When a Sb substitutional on Si in IrTaSi (Pnma) (1-in-8 replacement) is calculated with r2SCAN, the substitution energy is 2.97 eV.
We ran r2SCAN on a Mn substitutional on Ir in Ni2IrLa (R3m) (1-in-8 replacement) and found that its substitution energy is 0.91 eV.